Computed values

Within PBEsol, trigonal TaPbCSn (P3m1) (remark: doubtful: it includes the strain energy of another functional's geometry) is found to have a formation energy of 1.22 eV atom⁻¹. trigonal AlGaAsSb (P3m1) was studied in rSCAN, where its formation energy equals -0.34 eV atom⁻¹. Within PBE, trigonal Pb₂SeTe (P3m1) (remark: doubtful) is found to have a formation energy of -0.38 eV atom⁻¹. Within PET-OMAD-S+D3(BJ) (machine-learned potential), monoclinic selenium disulfide (SeS₂) (C2) (C2-type order, 33% pairs of dissimilar atoms) (remark: doubtful: it relaxed to a cell whose proportions differ from the given one's by over 8%) is found to have a formation energy of -0.09 eV atom⁻¹. Within PBE, ZrGeO4 (Cmmm) is found to have a formation energy of -2.44 eV atom⁻¹. Within optB88-vdW, orthorhombic Ti₂PbCaO₆ (Pmm2) (remark: doubtful: it includes the strain energy of another functional's geometry) is found to have a formation energy of -3.04 eV atom⁻¹. Within WC, cubic CoPtSi (F4̄3m) (remark: doubtful: it includes the strain energy of another functional's geometry) is found to have a formation energy of -0.54 eV atom⁻¹. monoclinic Mn₂Ti₄Ba₃O₁₅ (C2/m) was studied in PBE+U, where its formation energy equals -3.07 eV atom⁻¹. rhombohedral Cr₂Hf₃N₅ (R3̄m) was studied in PBEsol, where its formation energy equals -1.42 eV atom⁻¹. Within PBE, monoclinic PdCuOSe (Cm) (remark: doubtful: it includes the strain energy of another functional's geometry) is found to have a formation energy of -0.11 eV atom⁻¹. hexagonal Nb₃Hf (P6̄m2) was studied in LDA, where its formation energy equals 0.30 eV atom⁻¹. PtNiGe (P63/mmc) was studied in PBE (remark: doubtful: it includes the strain energy of another functional's geometry), where its formation energy equals -0.21 eV atom⁻¹. orthorhombic SnGe₂O₆ (C222) was studied in SevenNet-l3i5 (machine-learned potential), where its formation energy equals -1.45 eV atom⁻¹. Within PBE, CaTiO3 (R3m) is found to have a formation energy of -3.11 eV atom⁻¹. Measurements on CaTiO3 (β) find a formation enthalpy of -1660.6 kJ/mol (298 K). Within vdW-DF-cx, orthorhombic TiZrSr₂O₆ (Pmm2) (remark: doubtful: it includes the strain energy of another functional's geometry) is found to have a formation energy of -3.49 eV atom⁻¹. Within PBE, Al4P3As (Amm2) is found to have a formation energy of -0.59 eV atom⁻¹. hexagonal Ni₆GeSi₂ (P6̄2m) was studied in MACE-MPA-0 (machine-learned potential), where its formation energy equals -0.46 eV atom⁻¹. rhombohedral Nb₃Ru₂N₅ (R3̄m) was studied in r2SCAN+D3(BJ)-ATM (remark: doubtful: it includes the strain energy of another functional's geometry), where its formation energy equals -0.53 eV atom⁻¹. InScAsI (P-6m2) was studied in LDA, where its formation energy equals -0.73 eV atom⁻¹. rhombohedral CdSrO₂ (R3̄m) was studied in r2SCAN (remark: doubtful: it includes the strain energy of another functional's geometry), where its formation energy equals -2.07 eV atom⁻¹. orthorhombic silver arsenide (Ag₃As) (Pmm2) was studied in PBEsol, where its formation energy equals 0.09 eV atom⁻¹. Within PBE, orthorhombic TaLaBa₂O₆ (Amm2) is found to have a formation energy of -2.98 eV atom⁻¹. Within PBE, tetragonal Li₂AuAsSe₄ (P4̄2m) (remark: doubtful: it includes the strain energy of another functional's geometry) is found to have a formation energy of -0.42 eV atom⁻¹. Within MACE-MPA-0 (machine-learned potential), orthorhombic MnCo₂Fe₃ (Cmmm) is found to have a formation energy of 0.03 eV atom⁻¹.